First-principles data

According to HSE06 on r2SCAN geometries, a Zn atom (bonded to 4 O at 1.90 to 2.06 Å) in low-density non-crystalline InGaZnO₄ (mass density 4.75 g/cm³) (defect-free, quenched sample 4) (remark: such values missed their lab check; a learned potential made the glass) has a ⁶⁷Zn quadrupole coupling C_Q (eQV_zz/h) of 35.9 MHz.
At the RPBE//rev-vdW-DF2 level, the reaction Ir(C2H4)2Cp(g) + 41/4 O2(g) → Ir(s) + 9 CO2(g) + 4 H2(g) + 5/2 H2O(g) (remark: this method missed its lab check, putting depositions too far uphill) shows a reaction energy from total electronic energies of -41.91 eV, a Gibbs free energy change at 200 °C for gaseous reactants and products each at 1 bar of -44.52 eV, a Gibbs free energy change at 300 °C for gaseous reactants and products each at 1 bar of -44.98 eV and a Gibbs free energy change at 400 °C for gaseous reactants and products each at 1 bar of -45.46 eV.
According to LAK with a full core hole on r2SCAN geometries, an O atom (neighbours Ga at 1.83 Å (which has 4 O), Zn at 1.87 Å (4 O), Zn at 1.93 Å (4 O)) in amorphous In-Ga-Zn oxide (In:Ga:Zn = 1:1:2) (defect-free, quenched sample 4, 1 eV broadening, energy scale calibrated to ZnO's measured peak) (remark: not checked against measurements; a learned potential made the glass) has an absolute height of the 1st of 2 peaks in the oxygen K-edge absorption spectrum of 1.12 Mb and an O K-edge XANES peak height (absolute cross section, 2nd of 2 peaks) of 0.56 Mb.
According to r2SCAN, C on O's site next to interstitial H in α-quartz SiO2 in P3221 (charge -1, C1 symmetry, local vibrational mode: the highest of 2, mainly a stretch of C-H) has a ν_anh(0→1) of the uncoupled mode of 3084 cm⁻¹, an anharmonic wavenumber of the first overtone of 6064 cm⁻¹, an anharmonic v = 0 → 1 transition wavenumber on deuteration (H → D) of 2282 cm⁻¹, a frequency ratio r = ω_H/ωD including anharmonicity of 1.351 and a (ν_anh − ν_harm)/ν_harm of -3.3 %.
According to r2SCAN+rVV10, the reaction HfCl4 → HfCl3* + Cl* at a full inhibitor layer of butanethiol (bound by BuSH → C4H9S* + ½ H2; 5.7 per nm²) on bare Ru(0001) (1.57 nm² cell) (remark: the inhibitors move aside, over an unknown barrier) has a Hf–Cl distance between the reacting atoms in the transition state of 3.31 Å, a Hf–Ru distance between the reacting atoms in the transition state of 2.52 Å and a Cl–Ru distance between the reacting atoms in the transition state of 2.74 Å.
According to CCSD(T)//ωB97X-D3(BJ), the gas-phase dissociation Zn(nPr) → Zn + nPr (remark: not checked against measurements) has a bond strength (BDE, 0 K) of 0.58 eV.
At the r2SCAN+rVV10 level, dimerized Si₀.₅Ge₀.₅(100) (2×1) with one H at each end of every dimer, after O adsorption at an areal density of 1.6 atoms per nm² (1.23 nm² cell) (remark: a rebuilt layer, which a real surface needn't reach; one random arrangement of the alloy) shows a broken backbonds per supercell of 2.
According to DLPNO-CCSD(T)/CBS//B3LYP-D4 plus ωB97M-V/SMD solvation, Si–Si bond breaking by HCl attack on Si(OH)₃-SiH₃ in water (cluster model for Si) (3 further explicit waters, etchant at 1 mol/L, its parts already together, direct path with no adduct) (remark: this method missed its lab check) has a Gibbs energy change ΔG for forming the prereaction complex from the separated reactants at 25 °C of 12.8 kJ mol⁻¹, a Gibbs free energy of the transition state (Si–Cl formation, Si–Si cleavage and 2 H transfers) relative to the separated reactants at 25 °C of 129.8 kJ mol⁻¹ and a Gibbs energy ΔG of the post-reactive complex relative to the reactants at infinite separation (25 °C) of -74.5 kJ mol⁻¹.